A (001) slab of SbU (space group Fm-3m) (9.1 Å slab) was studied in r2SCAN (remark: doubtful: the cell isn't fully relaxed), where its work function equals 3.59 eV.

Ga replacing Si (GaSi) in CGeSi (space group I-4m2) (1-in-10 replacement) was studied in HSE06, where its D(E) averaged from about 0.4 eV below to about 0.4 eV above E$_F$ equals 0.080 states/eV per atom.

Within r2SCAN, ordered Ga$_{0.5}$Al$_{0.5}$As$_{0.75}$Sb$_{0.25}$ (space group P3m1) is found to have a lattice parameter along the a axis of 4.085 Å and a cell parameter along the c axis of 13.45 Å.

Se replacing Te (SeTe) (site 4 of 4) in Mo$_2$NbReTe$_8$ (space group Pmm2) (1-in-32 replacement) was studied in r2SCAN-L, where its computed largest spacing between adjacent energy levels near the Fermi level equals 0.583 eV and its computed HOMO-LUMO energy gap ΔE$_{HL}$ equals 0.583 eV.

Within PBEsol, a (100) slab of IrPt$_8$ (space group I4/mmm) (8.3 Å slab) is found to have a work function of 5.51 eV.

Within PBEsol, Mo replacing Ta (MoTa) in PdTa$_2$ (space group Fmmm) (1-in-18 replacement) is found to have a D(E) averaged from about 0.4 eV below to about 0.4 eV above E$_F$ of 0.721 states/eV per atom.

Within PET-OMat-S (machine-learned potential), HfZr3CN3 (space group P4mm) is found to have a cell volume per atom of 12.3 Å³/atom.

Within r2SCAN, a (100) slab of AlAu$_4$Ti$_3$ (space group I4/mmm) (8.8 Å slab) (remark: doubtful) is found to have a work function of 4.18 eV.

Within BEEF-vdW, a (001) slab of PdV (space group P4/nmm) (11.9 Å slab) is found to have a work function of 5.00 eV.

A (110) slab of Ir$_5$Ru$_4$ (space group I4/mmm) (11.4 Å slab) was studied in r2SCAN, where its work function equals 5.30 eV.

O$_8$V$_3$W (space group Immm) was studied in r2SCAN-L, where its computed band gap equals 0.00 eV.

TiRhCu2 (space group I4/mmm) was studied in PBEsol+DMFT, where its highest long-lived on-site d-electron moment in the paramagnetic (PM) phase equals 0.090 μ_B, its maximum equal-time d-shell moment equals 1.604 μ_B and its quasiparticle mass enhancement equals 1.095.

Within PBEsol+DMFT, Mn replacing Fe (MnFe) in FeZn$_6$ (space group Fm-3m) (1-in-4 replacement) is found to have a highest long-lived on-site d-electron moment in the paramagnetic (PM) phase of 0.917 μ_B and a maximum equal-time d-shell moment of 2.170 μ_B.

Au replacing Ir (AuIr) (site 1 of 2) in Al$_{16}$Ir$_7$Ti$_6$ (space group Fm-3m) (1-in-7 replacement) was studied in PBEsol, where its D(E) averaged from about 0.4 eV below to about 0.4 eV above E$_F$ equals 0.422 states/eV per atom.

Within r2SCAN+D3(BJ), a 2D slab of BiFS (space group P3m1) (1L) is found to have an E$_f$ of -1.28 eV/atom.

Neutral As on the Ga site (AsGa) (site 2 of 2) in ordered Ga$_{0.375}$Al$_{0.625}$As (space group Cm) (calculated in a cell of 64 atoms) was studied in HSE06, where its computed HOMO-LUMO energy gap ΔE$_{HL}$ equals 0.847 eV.